DFT results

formula	symmetry	case	method	remark	surface energy per unit area [J m⁻²]
Pd2AuSn4	R-3m, rhombohedral	(10-11) facet, t_film = 3.7 Å	PET-OMat-S (machine-learned potential)	-	0.54
La3CoAl3Sn2	P-62m, hexagonal	(10-10) facet, t_film = 12.8 Å	HSE06	doubtful: it includes the strain energy of another functional's geometry	0.92
CdSiPAs	Cc	(010) surface, 12.2 Å film	r2SCAN	-	0.71
zircon-type praseodymium chromate(V)	-	(100) facet, t_film = 7.2 Å	PET-OMat-S (machine-learned potential)	-	0.40
LaNiSi2	R-3m, rhombohedral	(11-20) facet, t_film = 5.9 Å	r2SCAN	-	1.27
YZnGa3	I4mm, tetragonal	(100) facet, t_film = 8.3 Å	HSE06	doubtful: it includes the strain energy of another functional's geometry	0.77
Mo3Co3Al2	R32	(10-10) surface, 8.0 Å film	HSE12s	doubtful: it includes the strain energy of another functional's geometry	2.41
CaInF6	Fm-3m, cubic	(001) facet, t_film = 4.3 Å	PBEsol	-	0.31
La4CoBi2	I4/mmm, tetragonal	(100) facet, t_film = 12.4 Å	SOGGA	doubtful: it includes the strain energy of another functional's geometry	0.82
Nb8Ru	I4/mmm	(101) surface, 12.3 Å film	WC	doubtful: it includes the strain energy of another functional's geometry	2.87
CsPdTe	C2/m, monoclinic	(010) facet, t_film = 9.1 Å	LDA	doubtful: it includes the strain energy of another functional's geometry	0.70
TaW6	I4/mmm	(001) surface, 11.1 Å film	r2SCAN	-	4.61
La2In	Pnma, orthorhombic	(001) facet, t_film = 19.5 Å	SevenNet-0 (machine-learned potential)	-	0.60
VPd2NiGe2	P-4m2	(001) surface, 19.9 Å film	optB88-vdW	doubtful: it includes the strain energy of another functional's geometry	1.07
TaRh2Al	P4/mmm, tetragonal	(110) facet, t_film = 6.1 Å	BEEF-vdW	doubtful: it includes the strain energy of another functional's geometry	2.36
Nb2PtAl3	P63/mmc, hexagonal	(10-10) facet, t_film = 13.5 Å	BEEF-vdW	doubtful: it includes the strain energy of another functional's geometry	2.11
In3AlP4	R-3m, rhombohedral	(11-20) facet, t_film = 5.7 Å	r2SCAN+D4	-	0.99
PdNi2P	Cmcm, orthorhombic	(001) facet, t_film = 9.7 Å	r2SCAN+rVV10	-	2.37
Mg2La3In	P4/mmm	(101) surface, 14.8 Å film	r2SCAN	-	0.89
CeGa2	P6/mmm	(11-20) surface, 6.3 Å film	PBEsol	-	1.43
Ag2In2GeO6	C2/m, monoclinic	(110) facet, t_film = 9.4 Å	SevenNet-0 (machine-learned potential)	-	0.82
PuNiC2	Amm2, orthorhombic	(010) facet, t_film = 6.8 Å	HSE03	doubtful: it includes the strain energy of another functional's geometry	1.90
Mg2Pd2Ga3	C2/m, monoclinic	(001) facet, t_film = 12.4 Å	HSE06	doubtful: it includes the strain energy of another functional's geometry	1.34
UPd2Ge2	I4/mmm	(100) surface, 8.2 Å film	MACE-MPA-0 (machine-learned potential)	not the ground state	1.34
MgY2CoO6	R-3, rhombohedral	(11-20) facet, t_film = 8.1 Å	SevenNet-0 (machine-learned potential)	-	0.79
Rb2Se5	C2/m, monoclinic	(010) facet, t_film = 21.2 Å	WC	-	0.29
NiCuIn4	P4/mmm	(101) surface, 14.3 Å film	LDA	doubtful: it includes the strain energy of another functional's geometry	1.01
MgAg8Sn2	C2/m, monoclinic	(110) facet, t_film = 11.8 Å	HSE12s	doubtful: it includes the strain energy of another functional's geometry	0.85
Ti5Rh4Pt	P4/mmm, tetragonal	(110) facet, t_film = 6.1 Å	PBEsol	-	2.20
Ni2GaP	P21/c, monoclinic	(001) facet, t_film = 7.8 Å	PBEsol	-	1.97
Ti2Rh4Ni2B	I4/mmm, tetragonal	(101) facet, t_film = 4.4 Å	PBEsol	-	2.44
In2Se	Cmcm	(001) surface, 9.0 Å film	PBEsol	-	0.32